DFT results

BLYP gives tetragonal V5 W11 (P4/mmm, #123) a N(E) within ~0.4 eV of EF of 0.521 states/eV per atom.
vdW-DF-C09 predicts that the (010) orthorhombic Au4 Cu1 Ga1 surface (Cmmm, #65) (10.9 Å film) (remark: doubtful: it includes the strain energy of another functional's geometry) has a γ_surf of 1.39 J/m².
MACE-MPA-0 (machine-learned potential) gives LiCeCu2P2 (P-3m1) a V/N of 15.7 A^3/atom.
DFT-r2SCAN predicts that hexagonal As2 Ba3 Bi1 (P-62m, #189) has a formation energy from the elements of -1.20 eV atom⁻¹.
vdW-DF2 predicts that a neutral As vacancy (site 4 of 5) in In7GaAs7Sb (Cm) (32-atom cell, from the pure elements) (remark: doubtful: it includes the strain energy of another functional's geometry) has a defect formation enthalpy ΔHf of 1.12 eV.
DFT (LDA) gives orthorhombic Ni1 Pt3 (Pmmm, #47) (remark: doubtful: it includes the strain energy of another functional's geometry) a formation energy from the elements of 0.01 eV atom⁻¹.
optB88-vdW gives a neutral Te vacancy in Pt2S2SeTe (P2/m) (24-atom cell) a N(E) within ~0.4 eV of EF of 0.268 states/eV per atom.
HSE12s predicts that the (11-20) surface of TaTi2O6 (P-31m) (5.0 Å film) has a magnetization M of 0.11 Bohr magnetons per atom.
DFT-HSE06 predicts that a neutral Bi vacancy in tetragonal Bi1 C1 Ca1 La2 (P4/mmm, #123) (30-atom cell) has a N(E) within ~0.4 eV of EF of 0.487 states/eV per atom.
N12-SX gives the (010) surface of K2CaSn2S4 (C2/m) (6.0 Å film) an electron affinity (EA) of 1.78 eV.
DFT-PBEsol predicts that neutral N in an interstitial position in hexagonal C2 In1 S1 Sc4 (P-6m2, #187) (32-atom cell) has a N(E) within ~0.4 eV of EF of 0.338 states/eV per atom.
HSE12s predicts that the (100) tetragonal N1 Ta1 W1 surface (P4/nmm, #129) (7.7 Å film) has a vacuum work function of 3.93 eV.
DFT-PBEsol predicts that neutral S on the Se site (site 2 of 2) in monoclinic Pb7 S3 Se4 (C2/m, #12) (42-atom cell, from the pure elements) has a defect formation enthalpy ΔHf of -0.02 eV.
LDA+U gives Pt incorporated on the Mo sublattice (site 1 of 2) in alpha-nickel molybdate (1 in 4) a net magnetic moment of the simulation cell (spin only) of 8 μB and a max. atomic spin moment ms of 1.678 μB.
MS1 gives Ge incorporated on the P sublattice (next to 4 N) in orthorhombic N6 O1 P4 (Pnnm, #58) (1 in 16) a net magnetic moment of the simulation cell (spin only) of 0.999 μB and a max. atomic spin moment ms of 0.198 μB.
PET-MAD-S 1.6 (machine-learned potential) gives the (110) tetragonal Ca1 Hf4 Zn5 surface (P4/mmm, #123) (9.4 Å film) a γ_surf of 1.55 J/m².